Calculated properties

When wurtzite AlN with Ta replacing Al at the 180° domain wall on (112̄0) (armchair domain wall, defect charge +2, wall area per defect 107 Å², moving as a flat plane) is calculated with PBEsol on r2SCAN+rVV10 geometries (remark: not checked against measurements; uncorrected for its images' field, which can attract the wall), the barrier to the wall stepping through the defect in the more favorable direction is 1.516 eV, the Ea for the wall step through the defect, harder direction is 1.516 eV, the Ea for domain-wall motion past the defect (overall, easy direction) is 1.918 eV and the overall activation energy for the domain wall to cross the defect, harder direction is 1.919 eV.

When one added water molecule (whole or as two hydroxyls) in amorphous In-Zn oxide (In:Zn = 5:1) (at a site beside a void where it rests at charge 0 as two hydroxyls, with O bonded to In at 2.14 Å, In at 2.16 Å, and O bonded to In at 2.29 Å, In at 2.29 Å, In at 2.34 Å) is calculated with HSE (remark: a learned potential made the glass; not checked against measurements, and a related check on crystals missed; one site in one model; includes a lasting rearrangement of the glass), the reaction energy for dissociation of the molecule into two hydroxyls is -1.20 eV.